{"compound": "Sr3Ru2O7", "space_group": "Ccce, orthorhombic", "method": "PBEsol", "density of states within about 0.4 eV of the Fermi level [states/eV per atom]": 0.437, "spin polarisation near the Fermi level [%]": -24.64, "largest spin moment on one atom [μB]": 1.088}
{"compound": "Rh12CoNi3", "space_group": "P4/mmm, tetragonal", "system": "Ir_Rh (site 1 of 5), 8.33% Ir-doped", "method": "PBEsol+DMFT", "largest lasting moment of a d shell in the paramagnet [μB]": 0.839, "largest instantaneous moment of a d shell [μB]": 1.690}
{"compound": "CaSb2O4", "space_group": "C2/m, monoclinic", "system": "isolated sheet, thickness 1 layer", "method": "rVV10", "ionization energy [eV]": 5.19}
{"compound": "Ca3RhIn3Ge2", "system": "thin (10-10)-oriented layer, film thickness ~13 Å, plane indexed on the ordered lattice", "method": "LDA", "work function [eV]": 2.95}
{"compound": "Mg2SSe", "space_group": "Pmmn", "system": "(100) surface, 9.4 Å film", "method": "r2SCAN", "computed band gap [eV]": 1.68}
{"compound": "CaSiN2", "space_group": "I-42d, tetragonal", "system": "(110)-oriented surface, 7.4 Å thick", "method": "r2SCAN+D3(BJ)-ATM", "surface energy [J/m²]": 1.78}
{"compound": "InMnGaF6", "space_group": "P312, trigonal", "method": "HSE06", "magnetic moment [μB per atom]": 0.56}
{"compound": "Ba3Fe2O5Te", "space_group": "P4/mmm, tetragonal", "system": "neutral Ba_i, 33-atom simulation cell", "method": "HSE06", "remark": "not the ground state", "net spin moment of the cell [μB]": 28, "largest spin moment on one atom [μB]": 4.029}